Simulation summary

Sc2HfZrP4 in P2/m by r2SCAN → states at the Fermi level per eV per atom of its element (Sc 3d) 0.41, states at the Fermi level per eV per atom of its element (Hf 5d) 0.62, states at the Fermi level per eV per atom of its element (Zr 4d) 0.82, states at the Fermi level per eV per atom of its element (P 3p) 0.11
Hf3Rh2Al3 in P-62m by r2SCAN → states at the Fermi level per eV per atom of its element (Hf 5d) 0.48, states at the Fermi level per eV per atom of its element (Rh 4d) 0.30, states at the Fermi level per eV per atom of its element (Al 3p) 0.25
TaNb12Pt3 in Pmmm by r2SCAN → states at the Fermi level per eV per atom of its element (Ta 5d) 0.81, states at the Fermi level per eV per atom of its element (Nb 4d) 0.97, states at the Fermi level per eV per atom of its element (Pt 5d) 0.44
YCo2Al2 in I4/mmm by r2SCAN → states at the Fermi level per eV per atom of its element (Y 4d) 0.17, states at the Fermi level per eV per atom of its element (Co 3d) 0.21, states at the Fermi level per eV per atom of its element (Al 3p) 0.11
CoNi2Pt9 in P4/mmm by r2SCAN → states at the Fermi level per eV per atom of its element (Co 3d) 0.68, states at the Fermi level per eV per atom of its element (Ni 3d) 1.98, states at the Fermi level per eV per atom of its element (Pt 5d) 0.99
Rh2CuSi in Fm-3m by r2SCAN → states at the Fermi level per eV per atom of its element (Rh 4d) 0.50, states at the Fermi level per eV per atom of its element (Cu 3d) 0.17, states at the Fermi level per eV per atom of its element (Si 3p) 0.096
NiCoMnS3 in P21/m by r2SCAN+rVV10 → states at the Fermi level per eV per atom of its element (Ni 3d) 0.47, states at the Fermi level per eV per atom of its element (Co 3d) 0.47, states at the Fermi level per eV per atom of its element (Mn 3d) 0.11, states at the Fermi level per eV per atom of its element (S 3p) 0.18
Hf3Ru4Sb in R-3m by r2SCAN → states at the Fermi level per eV per atom of its element (Hf 5d) 0.23, states at the Fermi level per eV per atom of its element (Ru 4d) 0.62, states at the Fermi level per eV per atom of its element (Sb 5s) 0.020, states at the Fermi level per eV per atom of its element (Sb 5p) 0.34
bcc tantalum metal by r2SCAN → states at the Fermi level per eV per atom of its element (Ta 5d) 1.04
NiPd3Sb8 in R-3 by r2SCAN → states at the Fermi level per eV per atom of its element (Ni 3d) 0.25, states at the Fermi level per eV per atom of its element (Pd 4d) 0.11, states at the Fermi level per eV per atom of its element (Sb 5s) 0.033, states at the Fermi level per eV per atom of its element (Sb 5p) 0.31
Ti2Pt9Sb in P4/mmm by r2SCAN → states at the Fermi level per eV per atom of its element (Ti 3d) 0.78, states at the Fermi level per eV per atom of its element (Pt 5d) 0.46, states at the Fermi level per eV per atom of its element (Sb 5s) 0.035, states at the Fermi level per eV per atom of its element (Sb 5p) 0.97
Sc4As2TeSe in P2/m by r2SCAN → states at the Fermi level per eV per atom of its element (Sc 3d) 0.80, states at the Fermi level per eV per atom of its element (As 4s) 0.004, states at the Fermi level per eV per atom of its element (As 4p) 0.057, states at the Fermi level per eV per atom of its element (Te 5s) 0.003, states at the Fermi level per eV per atom of its element (Te 5p) 0.082, states at the Fermi level per eV per atom of its element (Se 4p) 0.068